Simulation summary

Within r²SCAN+rVV10, the (001) surface of Cd3TeSe2 (Fdd2) is found to have a specific surface energy of 0.52 J/m2. Within phonons alone in r²SCAN, at 300 K, ScIn$_{2}$Se$_{4}$ (R-3m, No. 166) is found to have a r2SCAN electron mean free path at 300 K, including any spin-orbit correction of 1.3 nm and an intrinsic (phonon-limited) resistivity ρ$_{e}$-ph at T = 300 K (r²SCAN plus SOC correction, if any) of 313.35 uOhm cm. Within DFT (r2SCAN), Zn$_{2}$Mn$_{2}$Nb$_{2}$O$_{9}$ (P-3c1, No. 165) is found to have a site magnetic moment (max.) of 4.10 Bohr magnetons, a spontaneous magnetization of 0.00 T and a ferromagnetic stabilization energy relative to the lowest competing magnetic order of -56 meV per magnetic atom. The (3 0 1) facet of Sc$_{2}$Te (Pnma, No. 62) was studied in r²SCAN+rVV10, where its work function φ equals 3.66 eV.